Computed values

Crystal	Space group	Functional	Remark	E_mix (ref. HfP2O6F2 and HfP2O6Cl2, both P-3m1) [meV per atom]
HfP2O6ClF	P3m1	LDA	doubtful: it includes the strain energy of another functional's geometry	-2.540